r2SCAN+U run on iron(III) oxyfluoride (Pmn2₁, #31) finished: electron effective mass along a = 9.1 m0, electron effective mass m_e* along the c direction = 14 m0, m_e* along b = 44 m0
r2SCAN run on CuSr₂O₂Br (R3̄m, #166) finished: m_e* in the ab plane = 0.89 m0, electron effective mass m_e* along the c direction = 1.5 m0
r2SCAN+rVV10 run on PH₅I₂ (Cm, #8) finished: electron effective mass m_e* at 19° to [101] = 0.34 m0, effective mass m_n* for electrons 26° away from the c axis = 1.4 m0, m_e* along b = 1.8 m0
r2SCAN+rVV10 run on Zn₂AgCsCl₆ (C2/c, #15) finished: electron eff. mass (7° off the (100) normal) = 0.38 m0, m_e* along b = 0.41 m0, effective mass m_n* for electrons 7° away from the c axis = 0.43 m0
r2SCAN+U+rVV10 run on RbMnI3 (P-1) finished: electron m* at 20° relative to the a–b plane normal = 16 m0, electron eff. mass (23° off the (100) normal) = 20 m0, electron effective mass m_e* (6° off the b-axis) = 29 m0
r2SCAN+rVV10 run on HgBi₂O₄ (C2/m, #12) finished: m_e* along b = 0.51 m0, electron effective mass m_e* at 2° to [101̄] = 0.80 m0, electron effective mass m_e* at 3° to [101] = 1.5 m0
r2SCAN+U run on VYSbO₆ (Cc, #9) finished: m_e* along b = 2.2 m0, electron effective mass along a = 5.1 m0
r2SCAN+U+rVV10 run on Fe₂CaCl₆ (C2/m, #12) finished: m_e* along b = 1.6 m0, electron effective mass along a = 5.6 m0
r2SCAN+rVV10 run on Pu₂BiTl₃Se₆ (C2/m, #12) finished: electron effective mass at 2° from the a axis = 4.4 m0, electron m* at 2° relative to the a–b plane normal = 29 m0, m_e* along b = 36 m0
r2SCAN+U run on Al2CrO5 (Cmcm) finished: electron effective mass m_e* along the c direction = 5.4 m0, electron effective mass along a = 10 m0, m_e* along b = 25 m0
r2SCAN+rVV10 run on Cs₃GeAsSe₅ (P2₁/c, #14) finished: m_e* along b = 1.3 m0, electron m* at 6° relative to the a–b plane normal = 1.7 m0, electron effective mass at 6° from the a axis = 2.0 m0
r2SCAN+rVV10 run on Ca4BiSbO (I4mm) finished: m_e* in the ab plane = 0.19 m0, electron effective mass m_e* along the c direction = 1.1 m0
r2SCAN run on TaGdPb₂O₆ (C2/m, #12) finished: effective mass of electrons normal to the (100) plane = 0.25 m0, m_e* along b = 0.41 m0, electron effective mass m_e* along the c direction = 0.57 m0
r2SCAN+rVV10 run on Cs2SiIBr5 (I4mm) finished: m_e* in the ab plane = 0.48 m0, electron effective mass m_e* along the c direction = 0.38 m0
r2SCAN+rVV10 run on C13H15FN2O3 (P-1) finished: electron effective mass m_e* at 4° to [011̄] = 12 m0, electron effective mass m_e* (24° off the b-axis) = 48 m0
r2SCAN run on MoK₂H₇ (C2/c, #15) finished: electron effective mass m_e* along the c direction = 0.55 m0, m_e* along b = 28 m0
r2SCAN+rVV10 run on Zr₂I₃Cl₃ (P6̄2m, #189) finished: m_e* in the ab plane = 1.4 m0, electron effective mass m_e* along the c direction = 46 m0
r2SCAN+rVV10 run on C₄H₆HgN₈ (I4₁/a, #88) finished: m_e* in the ab plane = 0.72 m0, electron effective mass m_e* along the c direction = 1.1 m0
r2SCAN+U run on FeNiCsF₆ (Imma, #74) finished: m_e* along b = 4.1 m0, electron effective mass m_e* along the c direction = 48 m0
r2SCAN+rVV10 run on Sr3SiH2 (Cmcm) finished: electron effective mass m_e* along the c direction = 0.13 m0, electron effective mass along a = 0.62 m0, m_e* along b = 0.66 m0
r2SCAN run on TlK₂Rb₃F₆ (C2/m, #12) finished: m_e* along b = 0.41 m0, electron effective mass m_e* along the c direction = 2.3 m0, effective mass of electrons normal to the (100) plane = 24 m0
r2SCAN run on RaPuP₂O₈ (C2/c, #15) finished: electron effective mass m_e* along the c direction = 11 m0
r2SCAN run on CuPbAsS₃ (Pmn2₁, #31) finished: electron effective mass along a = 0.29 m0, electron effective mass m_e* along the c direction = 0.49 m0, m_e* along b = 1.7 m0
r2SCAN run on Ti₂ZrPb₃O₉ (Cm, #8) finished: m_e* along b = 0.70 m0, electron effective mass m_e* at 21° to [101̄] = 0.78 m0
r2SCAN+rVV10 run on Cs2NiCrS4 (Fddd) finished: electron effective mass m_e* along the c direction = 2.8 m0, m_e* along b = 5.4 m0, electron effective mass along a = 5.5 m0
r2SCAN+U run on NiMn₅P₆O₂₄ (R3, #146) finished: m_e* in the ab plane = 1.2 m0, electron effective mass m_e* along the c direction = 1.2 m0
r2SCAN+rVV10 run on C8H6O5Pb (P21/c) finished: electron eff. mass (9° off the (100) normal) = 1.0 m0, m_e* along b = 3.5 m0, effective mass m_n* for electrons 9° away from the c axis = 18 m0
r2SCAN+rVV10 run on UO₂Br (Cmcm, #63) finished: electron effective mass along a = 10 m0, electron effective mass m_e* along the c direction = 37 m0
r2SCAN+rVV10 run on C7H5Cl2FN2O3 (P-1) finished: electron effective mass m_e* at 17° to [11̄1̄] = 1.6 m0, electron effective mass m_e* at 21° to [111] = 2.6 m0, electron effective mass m* along a direction tilted 25° from the reciprocal axis b* = 5.5 m0
r2SCAN+rVV10 run on Tl₂TeS₃ (Pnma, #62) finished: electron effective mass m_e* along the c direction = 0.25 m0, m_e* along b = 0.93 m0, electron effective mass along a = 3.0 m0
r2SCAN+U run on ZnMn₂P₂O₈ (C2/c, #15) finished: m_e* along b = 0.46 m0, effective electron mass m*_e (⊥ to that direction) = 0.49 m0
r2SCAN+rVV10 run on C14H14Br2N6O (P-1) finished: electron effective mass m_e* (4° off the b-axis) = 8.1 m0, electron eff. mass (11° off the (100) normal) = 17 m0